{"compound": "monoclinic Ba₂HoB₂O₆Cl", "space_group": "P2₁/m", "method": "r2SCAN+rVV10", "CB to CB+1 separation ΔE at the CBM k-point [eV]": 0.03, "minimum splitting between the top two valence bands near the VBM [eV]": 0.03, "smallest principal effective mass of holes [mₑ]": 2.05, "hole effective mass in the heaviest direction [mₑ]": 13.33, "absolute VBM offset between spin channels [eV]": 0.00, "vertical energy spacing from the valence band edge to the next band below [eV]": 0.22}
{"compound": "RbK2ScV2O8", "space_group": "P-3m1", "method": "r2SCAN+rVV10", "CB to CB+1 separation ΔE at the CBM k-point [eV]": 0.00, "minimum splitting between the top two valence bands near the VBM [eV]": 0.00, "smallest principal effective mass of holes [mₑ]": 2.90, "hole effective mass in the heaviest direction [mₑ]": 2.97, "absolute VBM offset between spin channels [eV]": 0.00, "vertical energy spacing from the valence band edge to the next band below [eV]": 0.31}
{"compound": "cubic ordered KMg₀.₅Zn₀.₅F₃", "space_group": "Fm3̄m", "method": "r2SCAN+rVV10", "CB to CB+1 separation ΔE at the CBM k-point [eV]": 3.57, "minimum splitting between the top two valence bands near the VBM [eV]": 0.00, "smallest principal effective mass of holes [mₑ]": 9.10, "hole effective mass in the heaviest direction [mₑ]": 9.10, "absolute VBM offset between spin channels [eV]": 0.00, "vertical energy spacing from the valence band edge to the next band below [eV]": 0.00}
{"compound": "rhombohedral magnesium zirconate", "space_group": "R3̄", "method": "r2SCAN+rVV10", "CB to CB+1 separation ΔE at the CBM k-point [eV]": 0.50, "minimum splitting between the top two valence bands near the VBM [eV]": 0.01, "smallest principal effective mass of holes [mₑ]": 3.29, "hole effective mass in the heaviest direction [mₑ]": 3.92, "absolute VBM offset between spin channels [eV]": 0.00, "vertical energy spacing from the valence band edge to the next band below [eV]": 0.28}
{"compound": "monoclinic ordered CuAlSe₀.₅S₁.₅", "space_group": "C2", "method": "r2SCAN", "CB to CB+1 separation ΔE at the CBM k-point [eV]": 0.26, "minimum splitting between the top two valence bands near the VBM [eV]": 0.11, "smallest principal effective mass of holes [mₑ]": 0.64, "hole effective mass in the heaviest direction [mₑ]": 2.78, "absolute VBM offset between spin channels [eV]": 0.00, "vertical energy spacing from the valence band edge to the next band below [eV]": 0.16}
{"compound": "monoclinic ordered CuGaSe₀.₅S₁.₅", "space_group": "C2", "method": "r2SCAN", "CB to CB+1 separation ΔE at the CBM k-point [eV]": 1.22, "minimum splitting between the top two valence bands near the VBM [eV]": 0.07, "smallest principal effective mass of holes [mₑ]": 0.43, "hole effective mass in the heaviest direction [mₑ]": 1.70, "absolute VBM offset between spin channels [eV]": 0.00, "vertical energy spacing from the valence band edge to the next band below [eV]": 0.12}
{"compound": "monoclinic LaAsO₃", "space_group": "P2₁/m", "method": "r2SCAN+rVV10", "CB to CB+1 separation ΔE at the CBM k-point [eV]": 1.02, "minimum splitting between the top two valence bands near the VBM [eV]": 0.11, "smallest principal effective mass of holes [mₑ]": 0.68, "hole effective mass in the heaviest direction [mₑ]": 9.68, "absolute VBM offset between spin channels [eV]": 0.00, "vertical energy spacing from the valence band edge to the next band below [eV]": 0.64}
{"compound": "Na2MoO4", "space_group": "Fd-3m", "method": "r2SCAN+rVV10", "CB to CB+1 separation ΔE at the CBM k-point [eV]": 0.14, "minimum splitting between the top two valence bands near the VBM [eV]": 0.00, "smallest principal effective mass of holes [mₑ]": 7.88, "hole effective mass in the heaviest direction [mₑ]": 7.88, "absolute VBM offset between spin channels [eV]": 0.00, "vertical energy spacing from the valence band edge to the next band below [eV]": 0.00}
{"compound": "wolframite-type scandium niobate", "method": "r2SCAN+rVV10", "CB to CB+1 separation ΔE at the CBM k-point [eV]": 0.11, "minimum splitting between the top two valence bands near the VBM [eV]": 0.00, "smallest principal effective mass of holes [mₑ]": 2.12, "hole effective mass in the heaviest direction [mₑ]": 4.97, "absolute VBM offset between spin channels [eV]": 0.00, "vertical energy spacing from the valence band edge to the next band below [eV]": 0.28}
{"compound": "orthorhombic InScS₃", "space_group": "Cmc2₁", "method": "r2SCAN", "CB to CB+1 separation ΔE at the CBM k-point [eV]": 0.21, "minimum splitting between the top two valence bands near the VBM [eV]": 0.16, "smallest principal effective mass of holes [mₑ]": 0.44, "hole effective mass in the heaviest direction [mₑ]": 2.00, "absolute VBM offset between spin channels [eV]": 0.00, "vertical energy spacing from the valence band edge to the next band below [eV]": 0.25}
{"compound": "monoclinic Ag₃ScP₂O₈", "space_group": "C2/m", "method": "r2SCAN+rVV10", "CB to CB+1 separation ΔE at the CBM k-point [eV]": 2.29, "minimum splitting between the top two valence bands near the VBM [eV]": 0.49, "smallest principal effective mass of holes [mₑ]": 2.37, "hole effective mass in the heaviest direction [mₑ]": 15.71, "absolute VBM offset between spin channels [eV]": 0.00, "vertical energy spacing from the valence band edge to the next band below [eV]": 0.71}
{"compound": "trigonal Zn₄CaO₅", "space_group": "P3m1", "method": "r2SCAN", "CB to CB+1 separation ΔE at the CBM k-point [eV]": 0.77, "minimum splitting between the top two valence bands near the VBM [eV]": 0.00, "smallest principal effective mass of holes [mₑ]": 1.39, "absolute VBM offset between spin channels [eV]": 0.00, "vertical energy spacing from the valence band edge to the next band below [eV]": 0.00}
{"compound": "AgCd2AlTe4", "space_group": "I-42m", "method": "r2SCAN+rVV10", "CB to CB+1 separation ΔE at the CBM k-point [eV]": 1.16, "minimum splitting between the top two valence bands near the VBM [eV]": 0.04, "smallest principal effective mass of holes [mₑ]": 0.60, "hole effective mass in the heaviest direction [mₑ]": 0.77, "absolute VBM offset between spin channels [eV]": 0.00, "vertical energy spacing from the valence band edge to the next band below [eV]": 0.10}
{"compound": "orthorhombic SnLi₂TeO₆", "space_group": "Pnn2", "method": "r2SCAN", "CB to CB+1 separation ΔE at the CBM k-point [eV]": 1.80, "minimum splitting between the top two valence bands near the VBM [eV]": 0.09, "smallest principal effective mass of holes [mₑ]": 1.33, "hole effective mass in the heaviest direction [mₑ]": 8.88, "absolute VBM offset between spin channels [eV]": 0.00, "vertical energy spacing from the valence band edge to the next band below [eV]": 0.23}
{"compound": "orthorhombic Al₁₀Ge₂O₁₉", "space_group": "Cmc2₁", "method": "r2SCAN", "CB to CB+1 separation ΔE at the CBM k-point [eV]": 1.52, "minimum splitting between the top two valence bands near the VBM [eV]": 0.00, "smallest principal effective mass of holes [mₑ]": 4.76, "absolute VBM offset between spin channels [eV]": 0.00, "vertical energy spacing from the valence band edge to the next band below [eV]": 0.17}
{"compound": "Si3As4", "space_group": "P-43m", "method": "r2SCAN+rVV10", "CB to CB+1 separation ΔE at the CBM k-point [eV]": 0.00, "minimum splitting between the top two valence bands near the VBM [eV]": 0.04, "smallest principal effective mass of holes [mₑ]": 0.36, "hole effective mass in the heaviest direction [mₑ]": 0.36, "absolute VBM offset between spin channels [eV]": 0.00, "vertical energy spacing from the valence band edge to the next band below [eV]": 0.79}